K4CdP2 (space group R-3m), +0.8% uniaxial strain along [11-20]; r2SCAN; lowest optical phonon frequency at Γ (imaginary shown as negative) 51.87 cm-1
Ga4TeSeS2 (space group P3m1); PET-OMAD-S+D3(BJ) (machine-learned potential); lowest optical phonon frequency at Γ (imaginary shown as negative) 21.22 cm-1
monoclinic MoSnPt2S8 (space group C2/m); PET-OMat-S (machine-learned potential); lowest optical phonon frequency at Γ (imaginary shown as negative) -94.07 cm-1
rhombohedral HfWCGe (space group R3m); MACE-MPA-0 (machine-learned potential); lowest optical phonon frequency at Γ (imaginary shown as negative) 86.92 cm-1